Relaxed structures from a DFT study of the reaction Si3H8* + F* → SiH3SiH2SiH2* + HF* on Si-terminated Mo3Si(110) precovered with 14.8 F per nm²

They can include metastable forms and reference structures, such as a clean host or a free molecule. Learned potentials proposed many of the starting structures, and made any amorphous part.

A slab (F20Mo48Si24), relaxed in rev-vdW-DF2 with the first 32 atoms held:
92
Lattice="11.9807 0 0 -3.9936 11.2955 0 0 0 25" pbc="T T F"
Si 5.99 0 6
Si 9.984 1.412 6
Si 1.997 2.824 6
Si 5.99 4.236 6
Si -1.997 5.648 6
Si 1.997 7.06 6
Si 5.99 8.472 6
Si -1.997 9.884 6
Mo 0.499 0.706 6.865
Mo 3.494 0.706 6.865
Mo -0.499 3.53 6.865
Mo 8.486 3.53 6.865
Mo 4.493 6.354 6.865
Mo 7.488 6.354 6.865
Mo 0.499 9.178 6.865
Mo 3.494 9.178 6.865
Mo 7.987 0.706 7.729
Mo 5.99 2.118 7.729
Mo 3.994 3.53 7.729
Mo 1.997 4.942 7.729
Mo 0 6.354 7.729
Mo -1.997 7.766 7.729
Mo 7.987 9.178 7.729
Mo 5.99 10.589 7.729
Mo 1.498 2.118 8.594
Mo 10.483 2.118 8.594
Mo 6.489 4.942 8.594
Mo 9.485 4.942 8.594
Mo 2.496 7.766 8.594
Mo 5.491 7.766 8.594
Mo -1.498 10.589 8.594
Mo 1.498 10.589 8.594
Si 3.975 1.442 9.421
Si 7.97 2.829 9.438
Si 0.033 4.205 9.427
Si 3.971 5.641 9.419
Si 7.991 7.054 9.434
Si 0.013 8.48 9.428
Si 3.979 9.879 9.442
Si 7.977 11.293 9.418
Mo 1.476 6.3 10.283
Mo -1.459 6.423 10.265
Mo 9.429 0.669 10.399
Mo 6.53 0.772 10.382
Mo 5.457 3.509 10.379
Mo 2.59 3.579 10.423
Mo -2.566 9.121 10.375
Mo 6.492 9.256 10.384
Mo 5.995 6.35 11.023
Mo 0.023 10.611 11.001
Mo -0.074 2.093 11.147
Mo 9.978 3.571 11.055
Mo 1.979 0.607 11.17
Mo 8.004 4.955 11.224
Mo 4.009 7.73 11.208
Mo 1.988 9.209 11.211
Mo 0.48 4.874 11.942
Mo 4.518 1.995 12.014
Mo 7.46 2.302 12.027
Mo 8.423 7.7 12.048
Mo -0.467 7.807 11.954
Mo 4.355 10.513 11.985
Mo 7.571 10.694 11.984
Mo 3.618 5.118 12.128
Si 1.843 2.664 12.695
Si -1.842 5.712 12.745
Si 1.875 7.035 12.796
Si -1.849 10.483 13.29
Si 10.713 1.862 13.359
Si 5.074 8.086 13.438
F 5.912 2.409 13.482
Si 1.825 10.352 13.461
F 6.729 7.985 13.623
F -3.264 9.463 13.596
F 9.07 1.788 13.673
F 7.167 0.041 13.756
F 4.679 0.21 13.808
Si 7.461 5.029 13.757
F -0.869 9.19 13.767
F 10.983 0.259 13.919
F 3.528 4.634 13.928
F 5.073 9.729 13.908
F 5.886 5.304 13.983
F 1.978 2.616 14.293
F -1.585 5.203 14.272
F 1.952 7.021 14.406
F 8.097 6.235 14.637
F -0.786 2.638 14.662
F 7.797 3.766 14.679
F -1.916 11.238 14.692
F 4.577 7.487 14.82
F 1.821 9.56 14.84
